We ran PBE0-D3(BJ)//ωB97X-D3(BJ) on the gas-phase dissociative ionization e⁻ + Ni(Me-amd)2 → Ni(Me-amd) + Me-amd⁺ (rearranged) + 2 e⁻ (Me-amd: N,N'-dimethylacetamidinato) (remark: not checked against measurements) and found that its thermochemical onset at 0 K is 11.76 eV.

We ran PBE0-D3(BJ)//ωB97X-D3(BJ) on the gas-phase dissociative electron attachment e⁻ + Te(NH2)(OtBu) → Te(OtBu) + NH2⁻ (remark: not checked against measurements) and found that its thermochemical onset at 0 K is 1.81 eV.

When the gas-phase dissociative ionization e⁻ + Ni(allyl)(hfac) → Ni(hfac)⁺ + allyl + 2 e⁻ (hfac: hexafluoroacetylacetonato) is calculated with r2SCAN-D4//ωB97X-D3(BJ) (remark: not checked against measurements), the thermochemical onset at 0 K is 11.09 eV.

We ran B2GP-PLYP-D3(BJ)//ωB97X-D3(BJ) on the gas-phase dissociative ionization e⁻ + Co(CO)2(NO)(NMe3) → Co(CO)(NO)(NMe3) + CO⁺ + 2 e⁻ (remark: not checked against measurements) and found that its thermochemical onset at 0 K is 15.88 eV.

When the gas-phase dissociative electron attachment e⁻ + Nb(SiMe3)Cl4 → Nb(SiMe3)Cl3 + Cl⁻ is calculated with r2SCAN-D4//ωB97X-D3(BJ) (remark: not checked against measurements), the thermochemical onset at 0 K is -0.05 eV.

When the gas-phase dissociative electron attachment e⁻ + ZnMe(iBu) → ZnMe⁻ + iBu is calculated with CCSD(T)//ωB97X-D3(BJ) (remark: not checked against measurements), the thermochemical onset at 0 K is 2.30 eV.

We ran r2SCAN-D4//ωB97X-D3(BJ) on the gas-phase dissociative electron attachment e⁻ + Se(NH2)(NEt2) → Se(NH2)⁻ + NEt2 (remark: not checked against measurements) and found that its thermochemical onset at 0 K is 0.41 eV.

When the gas-phase dissociative electron attachment e⁻ + MoCpCl(CO) → MoCl(CO) + Cp⁻ is calculated with CCSD(T)//ωB97X-D3(BJ) (remark: not checked against measurements; some of this molecule's thresholds have a large triples correction), the thermochemical onset at 0 K is 2.15 eV.